DFT results

Calculations on the AuPS4(01-1) surface [P-1] (terminated by S over S and S, from the bulk band edges) with r2SCAN+rVV10 yield an ionization potential (IP) of 5.95 eV.
Calculations on the (11-2) surface of (H3O)2ZrF6 [C2/c] (ending in F over H, from the bulk band edges) with hybrid DFT (HSE06) yield an ionization potential (IP) of 10.82 eV.
With r2SCAN+U, we obtain for the Ca2MnO4(101) surface [I4/mmm] (terminated by O over Ca, from the bulk band edges) an ionization potential (IP) of 5.55 eV.
With hybrid DFT (HSE06), we obtain for the (0001) surface of Sr2CuAgAs2 [P-6m2] (ending in half a plane of Sr over CuAs, from the bulk band edges) (remark: The ionisation energy lies outside the usual range, so it may be wrong) an ionization potential (IP) of 1.42 eV.
Calculations on the Sr3Hf2O7(010) surface [Ccce] (terminated by O over Sr, from the bulk band edges) with hybrid DFT (HSE06) yield an ionization potential (IP) of 4.99 eV.
Calculations on the Ba4Ti3O10(110) surface [Fmm2] (terminated by a half-occupied layer of O over a half-occupied layer of O, BaO, Ti, a half-occupied layer of O and BaO, from the bulk band edges) with hybrid DFT (HSE06) yield an ionization potential (IP) of 6.34 eV.
Calculations on the (100) surface of CsSb2F7 [C2/c] (ending in half a plane of F over SbF, from the bulk band edges) with DFT (r2SCAN) yield an ionization potential (IP) of 7.47 eV.
Calculations on the Ba2CaC6O6N6(0001) surface [R-3] (terminated by Ba over C3O3N3, from the bulk band edges) with hybrid DFT (HSE06) yield an ionization potential (IP) of 6.67 eV.
With DFT (r2SCAN), we obtain for the (100) surface of CaB4O7 [Pmn21] (ending in B over 2 O, from the bulk band edges) an ionization potential (IP) of 8.20 eV.
Calculations on the KAuS5(010) surface [Ibam] (terminated by a half-occupied layer of K over AuS2, from the bulk band edges) with hybrid DFT (HSE06) yield an ionization potential (IP) of 4.87 eV.
With DFT (r2SCAN), we obtain for the (01-12) face of dolomite (CaMg(CO3)2) (terminated by C over O, from the bulk band edges) an ionization potential (IP) of 7.88 eV.
With hybrid DFT (HSE06), we obtain for the C14H16CdN2O6S(010) surface [C2/c] (terminated by 2 H (out of H2S) over 2 C (out of C6H4O4), 2 H, a half-occupied layer of C, 2 H, C4H4O4 (out of C6H4O4), S (out of H2S) and C2N2, from the bulk band edges) an ionization potential (IP) of 5.34 eV.
With DFT (r2SCAN), we obtain for the (100) surface of Na2NbO2(AsO4) [C2/c] (ending in half a plane of Na over O, from the bulk band edges) an ionization potential (IP) of 6.07 eV.
With DFT (r2SCAN), we obtain for the (0001) surface of SrZr4(PO4)6 [R-3] (ending in Zr over 3 O, from the bulk band edges) an ionization potential (IP) of 8.65 eV.
With hybrid DFT (HSE06), we obtain for the (100) surface of SnP2O7 [P-1] (ending in 2 O over O, from the bulk band edges) an ionization potential (IP) of 10.22 eV.
With hybrid DFT (HSE06), we obtain for the C3H6MnN4O4(110) surface [Pca2_1] (terminated by H over H3O, from the bulk band edges) an ionization potential (IP) of 6.73 eV.